NaHf2N3 (P-3m1) (+1% biaxial strain in the (0001) plane) was studied in PET-MAD-S 1.6 (machine-learned potential) (remark: without LO-TO splitting), where its top zone-centre optical mode equals 618 cm⁻¹.